First-principles data

* the reaction Si2Cl6* → 2 SiCl3* on Co/Si-terminated CoSi(100) precovered with 1.9 (Cp) per nm², 1.56 nm² cell: rev-vdW-DF2 (remark: the barrier may be far too high, as the path may not begin at the reactant's lowest pose) stretched Si–Si distance of the dissociating bond in the transition state 3.31 Å, TS imaginary mode frequency with a frozen slab (absolute value) 129 cm-1, net Bader charge of the adsorbate at the transition state -0.99 e, ΔE_ZPE‡ for the forward reaction -0.04 eV